With r2SCAN+rVV10 shifted to the HSE06 gap, we obtain for monoclinic K<sub>6</sub>SBr<sub>2</sub>Cl<sub>2</sub> (C2/m, no. 12) a photon energy hν at the 1 per micron onset of direct absorption of 2.93 eV, a calculated offset of the absorption onset above the band gap of 0.09 eV, a photon energy hν at the 10 per micron onset of direct absorption of 3.61 eV, an α<sub>dir</sub>(589 nm) of 0.00 per μm and an ideal solar cell efficiency for a 0.5 μm thick absorber with direct absorption only of 5.2 %.

Calculations on rhombohedral La<sub>4</sub>Ir<sub>3</sub> (R-3m, no. 166) with r2SCAN meta-GGA yield a La–Ir nearest-neighbor distance of 3.03 angstrom.